hydroxylated m-ZrO2(-111), bridging OH coverage 4.5 nm⁻², reaction Ru(EtCp)2 → Ru(EtCp)* + EtCp* (Ru(EtCp)2 = bis(ethylcyclopentadienyl)ruthenium), surface cell area 1.33 nm² by ωB97M-V//r2SCAN+rVV10 (remark: r2SCAN+rVV10 missed its lab check on barriers; the saddle may be that of another motion) => activation barrier from the adsorbed state 2.65 eV, transition-state level, with the zero of energy at the separated reactants 1.46 eV
SiO2(101) surface (α-cristobalite) bearing 4.9 OH/nm² as single silanols, reaction O-Hf(NEtMe)3* + H2O + H2O → O-Hf(NEtMe)2(OH)* + HNEtMe + H2O (co-reactant's ligand exchange; following O-H* + Hf(NEtMe)4 → O-Hf(NEtMe)3* + HNEtMe; the grafted Hf is bonded to one O and one OH of the surface), 1.63 nm² supercell by rev-vdW-DF2//r2SCAN+rVV10 (remark: r2SCAN+rVV10 missed its lab check on barriers) => activation energy from the adsorbed state 0.42 eV, ΔE‡ measured from the infinitely separated reactants -0.82 eV, reverse activation energy from the adsorbed products 0.58 eV, energetic span of the reaction path, desorption included (largest rise from any state to a later one) 1.02 eV
clean GaAs(110), reaction Mg(C5H5)2(g) → MgC5H5* + C5H5* (dissociative adsorption; MgC5H5 goes to the As atom and C5H5 to the Ga atom) at two bonded surface atoms (bare Ga and bare As), 1.35 nm² cell by RPBE//r2SCAN+rVV10 (remark: r2SCAN+rVV10 missed its lab check on barriers; the saddle covers only part of the step) => activation energy from the adsorbed state 0.74 eV, ΔE‡ measured from the infinitely separated reactants 1.05 eV, ΔE‡_rev 0.45 eV, energetic span of the reaction path (largest rise from any state to a later one) 1.05 eV
amorphous phase of Al2O3, reaction Al-O + CH3OH → Al-OCH3 + H-O of one molecule with one Al-O bond, one scissile bond of 1.73 Å selected for a low-lying transition state, with 4 O around the target Al and 3 Al around the leaving O, whose other bonds are at 127° and 134° to it by rev-vdW-DF2 on r2SCAN+rVV10 geometries (remark: barely checked against measurements; a learned potential made the glass; other bonds change too; probably about 0.2 eV too low, to judge by coupled cluster on molecules; the search is unsure in glasses with a metal; includes the molecule's move from another atom, where it may react more easily; the attacked bond doesn't fully break) => barrier to reaction from the molecule's energetically most favourable state beside the bond 0.35 eV
hydrogen-terminated Si(001)-2×1 surface with one germanium atom just beneath the reaction site, reaction H* + H* → H2(g) (recombinative desorption) at the two atoms of one dimer (Si-H and Si-H), 2.36 nm² supercell by ωB97M-V//r2SCAN+rVV10 with a CCSD(T) cluster correction (remark: r2SCAN+rVV10 missed its lab check on barriers) => Ea 2.93 eV, reverse activation energy from the adsorbed products 0.72 eV
bare Mo(110), reaction SiH3(NiPr2) → C6H16NSi* + H* (by C-H scission; SiH3(NiPr2) = (diisopropylamino)silane), 1.12 nm² cell by rev-vdW-DF2//r2SCAN+rVV10 (remark: r2SCAN+rVV10 missed its lab check on barriers) => activation barrier from the adsorbed state 0.69 eV, transition-state level, with the zero of energy at the separated reactants -2.22 eV
clean Si(001)-2×1 with one Sb atom just underneath the site, reaction PH3(g) → PH2* + H* (dissociative adsorption) at the two atoms of one dimer (bare Si and bare Si), 2.36 nm² supercell by RPBE//r2SCAN+rVV10 (remark: r2SCAN+rVV10 missed its lab check on barriers) => activation energy from the adsorbed state 0.73 eV, ΔE‡ measured from the infinitely separated reactants 0.04 eV, ΔE‡_rev 1.59 eV
clean Si(001)-2×1, with one As atom just under the site, reaction SiH3CH3(g) → SiH2CH3* + H* (dissociative adsorption) at the two atoms of one dimer (bare Si and bare Si), 2.36 nm² cell by r2SCAN+rVV10 (remark: this method missed its lab check on barriers; its electronic state is in doubt) => activation energy from the adsorbed state 0.38 eV, energetic span of the reaction path (largest rise from any state to a later one) 0.38 eV
HfF4(100) + 1 HfF4 unit, ligand transfer F* + Si(CH3)4 → CH3* + SiF(CH3)3, which hands CH3 to the added Hf atom (originally bonded to 6 F), 1.52 nm² supercell by HSE06-D3(BJ)//r2SCAN+rVV10 (remark: r2SCAN+rVV10 missed its lab check on barriers) => activation energy from the adsorbed state 1.58 eV, relative energy of the transition state, with the separated reactants as zero 1.09 eV, reverse activation energy from the adsorbed products 1.35 eV, effective barrier including desorption, defined as the largest rise from any state to a later state 1.58 eV
bare Ru(0001), reaction CHO2* + H2 → HCOOH + H* at a full inhibitor layer of HCOOH (bound by HCOOH → CHO2* + ½ H2; 7.6 per nm²), 1.57 nm² cell by optB88-vdW//r2SCAN+rVV10 (remark: r2SCAN+rVV10 missed its lab check on layers' densities and losses) => activation barrier from the adsorbed state 0.90 eV, transition-state level, with the zero of energy at the separated reactants 0.72 eV, energy of the adsorbed products relative to the separated reactants 0.60 eV, ΔEr for non-interacting reactants going to non-interacting products 1.02 eV, desorption energy E_des of the gas-phase product 0.43 eV
hydroxylated (010) surface of β-Ga2O3 with terminal and bridging OH densities of 5.8 and 5.8 nm⁻², respectively, reaction O-H* + O-GaMe2* → (O)2GaMe* + CH4 (later ligand exchange; following O-H* + GaMe3 → O-GaMe2* + CH4; the grafted Ga is bonded to one O and one OH of the surface), 1.37 nm² supercell by RPBE//r2SCAN+rVV10 (remark: r2SCAN+rVV10 missed its lab check on barriers) => Ea 0.66 eV, reverse activation energy from the adsorbed products 1.52 eV
pristine (100) surface of TiN, reaction [C2H3O2]* + Hf(NMe2)4 → NMe2* + [C2H3O2]Hf(NMe2)3* (Hf(NMe2)4 = tetrakis(dimethylamido)hafnium) at a full inhibitor layer of acetic acid (bound by AcOH → C2H3O2* + ½ H2; 5.6 per nm²), surface cell area 1.78 nm² by r2SCAN+rVV10 (remark: not checked against measurements; from a constrained structure, not a true saddle; its electronic state is in doubt) => activation barrier from the adsorbed state 3.27 eV
clean W(110), reaction C4H10N* → C4H8 + NH2* at a full inhibitor layer of butylamine (bound by BuNH2 → C4H10N* + ½ H2; 6.1 per nm²), surface cell area 1.48 nm² by rev-vdW-DF2//r2SCAN+rVV10 (remark: r2SCAN+rVV10 missed its lab check on layers' densities and losses) => Ea 1.73 eV, highest barrier measured from an on-path minimum 1.79 eV, energy change of reaction, with the products still adsorbed 1.63 eV, reaction energy including product desorption 1.71 eV, desorption energy E_des of the gas-phase product 0.08 eV
amorphous HfO2 film surface with an areal OH density of 6.7/nm², reaction O-H* + Ti(NMe2)4 → O-Ti(NMe2)3* + HNMe2 (Ti(NMe2)4 = tetrakis(dimethylamido)titanium), surface cell area 1.19 nm² by optB88-vdW//r2SCAN+rVV10 (remark: r2SCAN+rVV10 missed its lab check on barriers; includes a rearrangement of the surface; one patch of a glass that a learned potential made; other bonds change too) => activation barrier from the adsorbed state 0.12 eV
Si(111) with a full layer of H, one on each top Si atom, etch step Cl2(g) → Cl (on a further Si) + Cl (on its neighbour Si), with the surface's Si-Si and Si-Si and Si-H parted (the first reaction of Cl2 near the Si-Si back bond of (*Si)3SiH), 1.15 nm² supercell by RPBE//r2SCAN+rVV10 (remark: r2SCAN+rVV10 missed its lab check on barriers; another bond may react more easily) => activation energy from the adsorbed state 0.62 eV, relative energy of the transition state, with the separated reactants as zero 0.76 eV, activation barrier in the reverse direction 1.16 eV, effective barrier, defined as the largest rise from any state to a later state 0.76 eV
otherwise H-covered 4H-SiC(0001) with bilayer steps, reaction SiH2Cl2(g) → SiHCl2* + H* (dissociative adsorption) at two neighbouring atoms of a step's edge (bare C and bare C), 2.62 nm² cell by ωB97M-V//r2SCAN+rVV10 (remark: r2SCAN+rVV10 missed its lab check on barriers; a spin crossing wasn't calculated) => activation energy from the adsorbed state 0.36 eV, ΔE‡ measured from the infinitely separated reactants -0.01 eV, ΔE‡_rev 4.14 eV, energetic span of the reaction path (largest rise from any state to a later one) 0.36 eV